Simulation summary

compound; system; method; remark; ionization energy from the bulk VBM at the positive polar surface [eV]; ionization energy (IE) from the bulk VBM at the face with negative polarization charge [eV]
vacuum-separated HfO2 (001) slab containing 6 cation planes and constructed from the non-centrosymmetric orthorhombic structure (space group Pca2_1); polar axis c, in-plane lattice relaxed, with areas as cut, with 1 × (OH⁻ added on the positive face and H⁺ added on the negative face) per 26 Å² cell; HSE06 on r²SCAN+rVV10 geometries; "this method missed its lab check; sensitive to the arrangement of H; the k-mesh can miss a band edge"; 7.62; 7.43